1. Si2(CN2)N2 [Aea2]: HSEsol volume per atom 13.1 Å3/atom